B3LYP-D4/C-PCM run on second transition state in the aqueous cleavage of the B-O bond of B(OH)2-OSi(OH)3 (a cluster model of borosilicate glass) by OH⁻, 4 further explicit waters, etchant at 1 mol/L, associative path; at this point: B-O breaks finished: r(B–O_leaving) = 2.059 angstrom, imaginary frequency (absolute value) = 241 cm⁻¹